Computed values

[HSE06 on r2SCAN geometries] amorphous indium gallium zinc oxide with an atomic ratio of In:Ga:Zn = 2:3:1, Ga atom (bonded to 4 O; 3.44 Å from the defect) at an O vacancy holding one H (charge -1; as H on metal; the missing O was bonded to 2 In and 2 Ga; nearest metals In at 1.6 Å, In at 2.1 Å, Ga at 2.2 Å, Ga at 2.3 Å and Zn at 3.4 Å) (remark: such values missed their lab check; a learned potential made the glass; metals trap two of the electrons, and in HSE06 such forms are almost never as stable as charge +1): quadrupole interaction constant C_Q of the ⁷¹Ga nucleus = -20.6 MHz
[HSE06 on r2SCAN geometries] amorphous In-Ga-O with In:Ga = 1:5, Ga atom (bonded to 4 O; 3.84 Å from the defect) at interstitial H (charge +1; as a hydroxyl; nearest metals Ga at 2.5 Å, Ga at 2.6 Å, In at 2.7 Å, Ga at 3.2 Å and Ga at 3.4 Å) (remark: such values missed their lab check; a learned potential made the glass; includes a lasting rearrangement of the glass): quadrupole interaction constant C_Q of the ⁷¹Ga nucleus = -15.2 MHz
[HSE06 on r2SCAN geometries] amorphous Ga-Zn-O with Ga:Zn = 5:1, Ga atom (with a share of the trapped electrons; neighbours O at 1.89, 1.98 and 2.00 Å; nearest metal Zn at 2.54 Å; 2.34 Å from the defect) at interstitial H (charge -1; as a hydroxyl; nearest metals Zn at 2.3 Å, Ga at 2.3 Å, Ga at 2.4 Å, Ga at 2.7 Å and Ga at 3.0 Å) (remark: such values missed their lab check; a learned potential made the glass; metals trap two of the electrons; includes a lasting rearrangement of the glass): quadrupole interaction constant C_Q of the ⁷¹Ga nucleus = 43.2 MHz, asymmetry η_Q of the quadrupole coupling tensor = 0.26
[LAK on r2SCAN geometries] amorphous Ga-Zn oxide (Ga:Zn = 2:1), Ga atom (bonded to 4 O; 3.74 Å from the defect) at an O vacancy with one H 2.6 Å away (charge -1; as H on metal; the missing O was bonded to 3 Ga; the metals nearest to the vacant site are Ga at 1.4 Å, Ga at 1.6 Å, Ga at 2.2 Å, Ga at 3.4 Å and Zn at 3.4 Å) (remark: such values missed their lab check; a learned potential made the glass; metals trap two of the electrons): quadrupole interaction constant C_Q of the ⁷¹Ga nucleus = 10.0 MHz
[DFT (r2SCAN)] amorphous indium gallium zinc oxide with an atomic ratio of In:Ga:Zn = 1:4:1, Ga atom (bonded to 4 O; 3.43 Å from the defect) at interstitial H (charge -1; as H on metal; nearest metals Ga at 1.6 Å, Ga at 2.1 Å, In at 3.1 Å, Ga at 3.3 Å and Ga at 3.4 Å) (remark: such values missed their lab check; a learned potential made the glass; usually not the lowest form at this charge; includes a lasting rearrangement of the glass): quadrupole interaction constant C_Q of the ⁷¹Ga nucleus = 12.7 MHz, asymmetry η_Q of the quadrupole coupling tensor = 0.57
[HSE06 on r2SCAN geometries] amorphous In-Ga-O with In:Ga = 1:2, Ga atom (bonded to 5 O; 3.76 Å from the defect) at an O vacancy holding one H (charge +1; as H on metal; the missing O was bonded to 3 In and 1 Ga; nearest metals Ga at 1.9 Å, In at 2.1 Å, In at 2.3 Å, In at 2.7 Å and In at 3.6 Å) (remark: such values missed their lab check; a learned potential made the glass): quadrupole interaction constant C_Q of the ⁷¹Ga nucleus = 19.6 MHz
[LAK on r2SCAN geometries] amorphous Ga2O3, Ga atom (neighbours O at 1.82, 1.82, 1.85, 2.10 and 2.19 Å; nearest metal Ga at 2.94 Å; 2.52 Å from the defect) at interstitial H (charge +1; as a hydroxyl; nearest metals Ga at 2.5 Å, Ga at 2.5 Å, Ga at 2.6 Å, Ga at 2.8 Å and Ga at 2.8 Å) (remark: such values missed their lab check; a learned potential made the glass): quadrupole interaction constant C_Q of the ⁷¹Ga nucleus = 29.9 MHz, asymmetry η_Q of the quadrupole coupling tensor = 0.55
[LAK on r2SCAN geometries] amorphous Ga-Zn oxide (Ga:Zn = 1:1), Ga atom (bonded to 5 O; 3.89 Å from the defect) at an O vacancy holding two H (charge 0; as two H on metals; the missing O was bonded to 2 Ga and 1 Zn; nearest metals Ga at 1.8 Å, Ga at 1.9 Å, Zn at 2.4 Å, Zn at 2.6 Å and Ga at 3.4 Å) (remark: such values missed their lab check; a learned potential made the glass; includes a lasting rearrangement of the glass): quadrupole interaction constant C_Q of the ⁷¹Ga nucleus = -25.1 MHz